Computed values

Formula & Case & Theory & Spin population summed over all O atoms [electrons] & Spin population summed over all S atoms [electrons] & Spin population summed over all Zr atoms [electrons] \\
\hline
baddeleyite (zirconia) & S_{O}, defect charge -1, S = 1/2, O position (3 × Zr, d_avg = 2.09 Å), ~C1 point symmetry & hybrid DFT (HSE06) & 0.28 & 0.01 & 0.71 \\